Calculated properties

HSE06 gives Nb4O5Cl8 (space group C2) a calculated smallest direct band-gap energy E_g,dir of 1.92 eV.